Computed values

Formula & Symmetry & System & Functional & Remark & Surface energy [J/m²] \\
\hline
CaSnF6 & Fm-3m, no. 225 & (0 0 1)-oriented surface, slab thickness = 8.4 Å & LDA & doubtful: it includes the strain energy of another functional's geometry & 0.37 \\
ordered CdS0.6Te0.4 & Imm2, no. 44 & (1 0 0)-oriented surface, slab thickness = 6.5 Å & HSE06 & - & 0.32 \\
Pt4Sn & I4/m, no. 87 & (1 1 0)-oriented surface, slab thickness = 8.9 Å & r2SCAN & - & 1.73 \\
ZrTiN & C2/m, no. 12 & (0 0 1)-oriented surface, slab thickness = 4.9 Å & r²SCAN+SOC & doubtful: it includes the strain energy of another functional's geometry & 1.87 \\
Sc3RhNi2 & P4/mmm, no. 123 & (1 1 0)-oriented surface, slab thickness = 8.9 Å & PBEsol & - & 1.54 \\
Cu2InAlTe4 & I-4, no. 82 & (1 0 0)-oriented surface, slab thickness = 15.2 Å & r²SCAN+D4 & - & 0.72 \\
AuSn2Sb & R-3m & (11-20) surface, 8.4 Å film & LDA (VWN) & doubtful: it includes the strain energy of another functional's geometry & 0.69 \\
Hf2AgCu & P4mm, no. 99 & (1 1 0)-oriented surface, slab thickness = 11.7 Å & r2SCAN & - & 1.84 \\